DFT results

Calculations on TiPtNiHg (No. 119) with SevenNet-0 (machine-learned potential) (remark: doubtful: it relaxed to a cell whose proportions differ from the given one's by over 8%) yield an E_form of -0.37 eV atom⁻¹. Calculations on MoCr5 (No. 65) with PBEsol yield a V/N of 11.9 Å³/atom. With PBEsol, we obtain for Cu3SiTe4 (No. 121) an E_form of -0.07 eV atom⁻¹. Calculations on C5H5NO3S (No. 14) with HSE06+D3(BJ) yield a computed minimum vertical band gap of 4.349 eV. Calculations on IrTeBr (No. 156) with vdW-DF (remark: without LO-TO splitting) yield a maximum zone-center phonon frequency (no LO-TO splitting) of 205 1/cm. With r²SCAN, we obtain for VNi3 (No. 194) (at the lattice parameters of VCu3) an average DOS within approximately ±0.2 eV of the Fermi level of 0.976 states/eV per atom and a maximum atom-resolved spin moment of 1.100 Bohr magnetons. With MACE-MPA-0 (machine-learned potential), we obtain for Sc3Ti5N8 (No. 166) (-2% axial strain in the [1-100] direction) a strain energy of 5.288 meV per atom and a uniaxial stress (tension positive) of -8.327 GPa. Calculations on Sc8AsP3Se4 (No. 166) with HISS yield a computed E_gap of 0.00 eV. With LDA, we obtain for ordered GaSe0.5S0.5 (No. 164) a V/N of 22.2 Å³/atom. Calculations on Lu3AlO (No. 221) with r²SCAN yield a V/N of 19.3 Å³/atom. Calculations on Sc4PtNi2Ga (No. 166) with PET-OMat-S (machine-learned potential) (remark: without LO-TO splitting) yield a maximum zone-center phonon frequency (no LO-TO splitting) of 245 1/cm. Calculations on Nb3CuFe2 (No. 123) with rSCAN yield a net magnetization of 0.45 μB/atom. With PBEsol+U, we obtain for infinite-layer LaNiO2 (under 5 GPa pressure) a net magnetization of 0.23 μB/atom. Calculations on LiNbIrAl (No. 111) ((100)-plane biaxial strain: +1.6%) with r2SCAN+SOC yield an average DOS within approximately ±0.4 eV of the Fermi level of 0.204 states/eV per atom. With PET-MAD-S 1.6 (machine-learned potential), we obtain for SrCaMg4O6 (C2/m) (+1.5% biaxial strain in the (001) plane) a V/N of 12.1 Å³/atom. Calculations on C6H6In2Br2Se4 (No. 2) (under 1 GPa pressure) with r2SCAN+D4 yield a V/N of 17.2 Å³/atom. With HSE06, we obtain for GdH3 (P63/mmc) a net magnetization of 1.75 μB/atom. With HSE06, we obtain for ordered PuSe0.25S0.75 (No. 221) a computed E_gap of 0.00 eV. With PBEsol, we obtain for Rh4AgCu (No. 38) a θ_D from elastic constants of 344.3 K. With r²SCAN, we obtain for Li2TlAsS4 (No. 121) ((100)-plane biaxial strain: +0.5%) an electron effective mass of 0.95 m₀. Calculations on HfTiCo2B6 (C2/m) (at 5 GPa) with HSE06 yield a computed E_gap of 0.00 eV. Calculations on Y2AuMg (No. 225) with r²SCAN yield a C44 of 37.53 GPa, a VRH Poisson's ratio of 0.309, a longitudinal sound speed in the polycrystalline material of 3.946 km s⁻¹, a transverse elastic wave velocity in the polycrystal of 2.073 km s⁻¹ and a θ_D from elastic constants of 237.0 K. Calculations on CsRbPdC2 (No. 156) with PBEsol yield an arithmetic mean of the Voigt and Reuss shear moduli of 13.41 GPa, an E_Hill of 35.56 GPa, a C11 of 34.38 GPa, a C12 of 18.45 GPa and a C13 of 11.25 GPa. With HSE12s, we obtain for VMo5N3 (No. 156) a computed E_gap of 0.00 eV. Calculations on Mg2Cd3ZnO6 (P2/m) with vdW-DF-cx yield a computed minimum vertical band gap of 0.785 eV. With PBEsol, we obtain for Ce2Ir3PdSi4 (No. 115) a net magnetization of 0.07 μB/atom. With r²SCAN, we obtain for La2Hf2O5Se2 (No. 139) ((001)-plane biaxial strain: -0.75%) a directionally averaged hole effective mass (harmonic mean) of 0.580 m₀, a strain energy of 1.474 meV per atom and a half-trace of the in-plane stress tensor (compression negative) of -1.630 GPa. Calculations on LaGa2 (P6/mmm) (-2% uniaxial strain along [1-100]) with r²SCAN yield a softest optical mode frequency at q = 0 (negative if unstable) of 60.02 1/cm. Calculations on PbCd4S3Se2 (No. 107) with r²SCAN yield an average DOS within approximately ±0.2 eV of the Fermi level of 0.067 states/eV per atom. With WC, we obtain for VCoGe (F-43m) a V/N of 13.6 Å³/atom. Calculations on Ca2Ni4AgBi3 (No. 115) with HISS yield an average DOS within approximately ±0.2 eV of the Fermi level of 0.374 states/eV per atom. With mBEEF, we obtain for Cu3AuPd6 (No. 5) (remark: doubtful: the average over energy may be far from the value at the Fermi level itself, and can even change the other way) an average DOS within approximately ±0.2 eV of the Fermi level of 0.905 states/eV per atom.